Calculated properties

compound, case, theory, remark, zero-point vibrational energy (ZPVE) correction to the coadsorption energy of the two unreacted molecules [eV]
(101) surface of α-cristobalite SiO2 with a single-silanol density of 4.9 nm⁻², "etch step (*O)SnF3 + HF(g) + H2O(g) → *OH + H2O(g) + SnF4(g) (HF breaking the last Sn-O back bond, with H2O as the proton's relay; once the site has reacted with 2 HF; Sn in place of the reacting Si atom; the site also has a dative bond to *OH), simulation cell of 1.63 nm²", r2SCAN+rVV10, "a lower adsorbed state, with the proton already passed, may exist; a proton is already shared or passed in the adsorbed state", 0.16
β-Si3N4(0001) with 6.0 × 10¹⁴ NH2/cm² and 6.0 × 10¹⁴ NH/cm², "etch step (*N)2ZrF2 + HF(g) + H2O(g) → (*N)ZrF3 + *NH + H2O(g) (HF breaking the Zr-N back bond, with H2O as the proton's relay; once the site has reacted with 1 HF; Zr in place of the reacting Si atom; the site also has a dative bond to *NH; the site also has a dative bond to *NH2), simulation cell of 1.50 nm²", r2SCAN+rVV10, -, 0.15